DFT results

| Crystal | Case | Functional | Remark | Result |
|---|---|---|---|---|
| tetragonal (P42/nmc) HfO2 with Zr on 75% of the cation sites, with the dopants filling adjacent cation planes in turn, normal to the polar phase's c axis | stress-free, Zr24Hf8O64 cell | r²SCAN+rVV10 | - | volume per cation site 33.42 Å^3 |
| sphalerite-type GaN with B occupying 12.5% of the cation sublattice | unstressed, disorder represented by a single Ga42B6N48 quasirandom cell | r²SCAN+rVV10 | - | volume per cation site 21.00 Å^3 |
| calcium- and hafnium-codoped wurtzite AlN, with 12.5% and 12.5% of cation sites occupied, respectively | zero pressure, single Al36Ca6Hf6N48 SQS realization, lowest switching path found with all atoms free to move independently, 48 f.u. | r²SCAN+rVV10 | - | saddle-point volume per cation site 23.59 Å^3; ratio of lattice constants c/a at the transition state 1.558; calculated band gap (at the transition state) 2.58 eV |
| wurtzite GaN:Zn (12.5% of cation sites) with compensating N vacancies (4.17% of N sites) | zero pressure, single Ga42Zn6N46 SQS realization, lowest switching path found with all atoms free to move independently, 48 f.u. | r²SCAN+rVV10 | - | saddle-point volume per cation site 23.58 Å^3; ratio of lattice constants c/a at the transition state 1.645; calculated band gap (at the transition state) 0.78 eV |
| indium- and yttrium-codoped wurtzite AlN, with 12.5% and 12.5% of cation sites occupied, respectively | unstressed, disorder represented by a single Al36In6Y6N48 quasirandom cell | r²SCAN+rVV10 | - | volume per cation site 23.44 Å^3; ratio of lattice constants c/a 1.587; mean wurtzite u value 0.3846 |
| polar orthorhombic (Pca21) ZrO2 with Gd on 6.25% of the cation sites and compensating vacancies on 1.56% of the O sites | (111) film at -1% biaxial strain, one quasi-random Zr30Gd2O63 cell, uniform polarization reversal with the polar and spacer layers swapping roles | r²SCAN+rVV10 | 4f levels left out | saddle-point volume per cation site 34.07 Å^3; calculated band gap (at the transition state) 4.34 eV |
| yttrium-doped HfO2 in the polar Pca2_1 phase, Y on 6.25% of cation sites with compensating V_O on 1.56% of O sites | (001) film, equibiaxial strain +3%, one SQS realization, cell contents Hf30Y2O63 | r²SCAN+rVV10 | - | volume per cation site 34.96 Å^3; mean polar displacement of the anions from their fluorite sites 0.232 Å; mean biaxial stress (tension positive) 11.3 GPa |
| Ti-alloyed polar Pca2₁ Hf0.5Zr0.5O2 with Ti on 6.25% of cation sites | (001) film with εxx = εyy = -2% in the film plane, one Hf15Zr15Ti2O64 SQS supercell, all polar units switched together via the tetragonal phase | r²SCAN+rVV10 | - | saddle-point volume per cation site 32.37 Å^3; calculated band gap (at the transition state) 3.61 eV |
| wurtzite GaN doped with 25% Gd on the cation sites | zero pressure, single Ga36Gd12N48 SQS realization, lowest switching path found with all atoms free to move independently, 48 f.u. | r²SCAN+rVV10 | 4f levels left out | saddle-point volume per cation site 26.46 Å^3; ratio of lattice constants c/a at the transition state 1.610; calculated band gap (at the transition state) 1.79 eV |
| wurtzite Al0.67Sc0.33N doped with 16.7% Ga on the cation sites | zero pressure, single Al24Sc16Ga8N48 SQS realization, lowest switching path found with all atoms free to move independently, 48 f.u. | r²SCAN+rVV10 | - | saddle-point volume per cation site 23.62 Å^3; ratio of lattice constants c/a at the transition state 1.530; calculated band gap (at the transition state) 3.28 eV |
| polar orthorhombic (Pca21) ZrO2 with Si on 6.25% of the cation sites | (001) film at -1% biaxial strain, one quasi-random Zr30Si2O64 cell, uniform polarization reversal with oxygen crossing the cation planes, through Pbcm | r²SCAN+rVV10 | - | saddle-point volume per cation site 33.04 Å^3; calculated band gap (at the transition state) 4.44 eV |
| zinc- and zirconium-codoped wurtzite GaN, with 16.7% and 16.7% of cation sites occupied, respectively | σ = 0, Ga32Zn8Zr8N48 SQS (one configuration), homogeneous P reversal, wurtzite → h-BN-like → inverted wurtzite | r²SCAN+rVV10 | - | saddle-point volume per cation site 23.47 Å^3; ratio of lattice constants c/a at the transition state 1.386; calculated band gap (at the transition state) 1.43 eV |
| O-deficient, Sc-doped monoclinic HfO2 (P21/c), 6.25% of cation sites holding Sc and 1.56% of O sites empty for charge neutrality | in-plane lattice fixed to the polar phase's (111) plane at -2% biaxial strain, most stable orientation of this phase, one Hf30Sc2O63 special quasirandom structure | r²SCAN+rVV10 | the monoclinic phase is strongly distorted | volume per cation site 34.06 Å^3; mean biaxial stress (tension positive) -3.0 GPa |
| tetragonal (P42/nmc) HfO2 with Ti on 6.25% of the cation sites | clamped to the polar phase's (111) plane at -2% biaxial strain, in its own lowest orientation, one quasi-random Hf30Ti2O64 cell | r²SCAN+rVV10 | the tetragonal cell is distorted, and is tetragonal only on average | volume per cation site 33.72 Å^3; mean biaxial stress (tension positive) 2.6 GPa |
| Hf0.5Zr0.5O2 in the polar orthorhombic Pca2_1 phase | (111) film, equibiaxial strain -1%, one SQS realization, cell contents Hf16Zr16O64 | r²SCAN+rVV10 | - | volume per cation site 33.11 Å^3; mean polar displacement of the anions from their fluorite sites 0.294 Å; mean biaxial stress (tension positive) -4.1 GPa |
| aluminum-doped HfO2 in the polar Pca2_1 phase, Al on 6.25% of cation sites with compensating V_O on 1.56% of O sites | in-plane lattice fixed to the polar phase's (001) plane at -1% biaxial strain, most stable orientation of this phase, one Hf30Al2O63 special quasirandom structure | r²SCAN+rVV10 | - | volume per cation site 32.38 Å^3; mean biaxial stress (tension positive) -4.5 GPa |
| boron-doped HfO2 in the polar Pca2_1 phase, B on 6.25% of cation sites with compensating V_O on 1.56% of O sites | zero pressure, single Hf30B2O63 SQS realization, lowest switching path found with all atoms free to move independently, 32 f.u. | r²SCAN+rVV10 | - | saddle-point volume per cation site 33.16 Å^3; calculated band gap (at the transition state) 4.25 eV |
| wurtzite AlN with Sc on 33.3% of the cation sites, with the dopants confined to every second basal plane | stress-free, Al32Sc16N48 cell | r²SCAN+rVV10 | - | volume per cation site 23.20 Å^3; ratio of lattice constants c/a 1.560; mean wurtzite u value 0.3890 |
| wurtzite GaN with Nd on 8.33% of the cation sites | stress-free, one quasi-random Ga44Nd4N48 cell, lowest unconstrained path found for polarization reversal in 48 formula units | r²SCAN+rVV10 | 4f levels left out | saddle-point volume per cation site 24.42 Å^3; ratio of lattice constants c/a at the transition state 1.650; calculated band gap (at the transition state) 1.97 eV |
| polar orthorhombic (Pca21) ZrO2 with Y on 12.5% of the cation sites and F on 6.25% of the anion sites | stress-free, one quasi-random Zr28Y4O60F4 cell | r²SCAN+rVV10 | - | volume per cation site 34.69 Å^3; mean polar displacement of the anions from their fluorite sites 0.279 Å |
| Sn-alloyed polar Pca2₁ Hf0.5Zr0.5O2 with Sn on 6.25% of cation sites | (001) film, equibiaxial strain +2%, one SQS realization, cell contents Hf15Zr15Sn2O64 | r²SCAN+rVV10 | - | volume per cation site 34.53 Å^3; mean polar displacement of the anions from their fluorite sites 0.247 Å; mean biaxial stress (tension positive) 7.6 GPa |
| polar orthorhombic (Pca21) ZrO2 with Ge on 6.25% of the cation sites | (001) film at -3% biaxial strain, one quasi-random Zr30Ge2O64 cell, uniform polarization reversal with oxygen crossing the cation planes, through Pbcm | r²SCAN+rVV10 | - | saddle-point volume per cation site 32.19 Å^3; calculated band gap (at the transition state) 4.08 eV |
| zinc blende GaN co-doped with 8.33% Ca and 8.33% Si on the cation sites | unstressed, disorder represented by a single Ga40Ca4Si4N48 quasirandom cell | r²SCAN+rVV10 | - | volume per cation site 23.08 Å^3 |
| sphalerite-type ZnO with Mg occupying 66.7% of the cation sublattice | unstressed, disorder represented by a single Mg32Zn16O48 quasirandom cell | r²SCAN+rVV10 | - | volume per cation site 23.49 Å^3 |
| antipolar Pbca phase of ZrO2 with Ni substituted on 9.38% of the cation sites and 4.69% of the O sites vacant for charge compensation | unstressed, disorder represented by a single Zr29Ni3O61 quasirandom cell | r²SCAN+rVV10 | - | volume per cation site 33.54 Å^3; total magnetization of the cell, spin only, initialized ferromagnetically 6 Bohr magnetons |
| polar orthorhombic (Pca21) Hf0.5Zr0.5O2 with Ge on 3.12% of the cation sites | stress-free, one quasi-random Zr16Hf15GeO64 cell, uniform polarization reversal with oxygen crossing the cation planes, through Pbcm | r²SCAN+rVV10 | - | saddle-point volume per cation site 32.50 Å^3; calculated band gap (at the transition state) 4.18 eV |
| cerium-doped Hf0.5Zr0.5O2, orthorhombic, space group Pbcn (No. 60), 6.25% cation-site doping | in-plane lattice fixed to the polar phase's (111) plane at +2% biaxial strain, most stable orientation of this phase, one Hf15Zr15Ce2O64 special quasirandom structure | r²SCAN+rVV10 | - | volume per cation site 36.49 Å^3; mean biaxial stress (tension positive) 3.5 GPa |
| h-BN-like AlN with 41.7% Sc substitution on the cation sublattice, layers constrained to be planar | εxx = εyy = 0% referred to the wurtzite phase's (0001) plane, one SQS realization, Al28Sc20N48 | r²SCAN+rVV10 | - | volume per cation site 21.25 Å^3; ratio of lattice constants c/a 1.356; mean biaxial stress (tension positive) -23.0 GPa |
| polar orthorhombic (Pca21) Hf0.5Zr0.5O2 with Ca on 3.12% of the cation sites and compensating vacancies on 1.56% of the O sites | clamped to the polar phase's (111) plane at 0% biaxial strain, in its own lowest orientation, one quasi-random Zr16Hf15CaO63 cell | r²SCAN+rVV10 | - | volume per cation site 33.69 Å^3; mean biaxial stress (tension positive) 0.2 GPa |
| Al-doped ferroelectric HfO2 (Pca21, 12.5% cation substitution, 3.12% of O sites vacant for charge compensation) with dopants filling adjacent (001) cation planes one after another | uniform P → −P switching, polar ↔ spacer layer conversion, unstressed Hf28Al4O62 cell | r²SCAN+rVV10 | - | saddle-point volume per cation site 32.78 Å^3; calculated band gap (at the transition state) 4.48 eV |
| Pca2_1 ZrO2:(Gd,Si) with 12.5% Gd and 6.25% Si on the cation sublattice and 3.12% charge-compensating V_O on the O sublattice | zero pressure, single Zr26Gd4Si2O62 SQS realization, lowest switching path found with all atoms free to move independently, 32 f.u. | r²SCAN+rVV10 | the polar phase is strongly distorted; 4f levels left out | saddle-point volume per cation site 34.38 Å^3; calculated band gap (at the transition state) 3.44 eV |
| layered hexagonal (held flat) Al0.67Sc0.33N with B on 8.33% of the cation sites | clamped to the wurtzite phase's (0001) plane at +2% biaxial strain, one quasi-random Al28Sc16B4N48 cell | r²SCAN+rVV10 | - | volume per cation site 21.33 Å^3; ratio of lattice constants c/a 1.358; mean biaxial stress (tension positive) -4.1 GPa |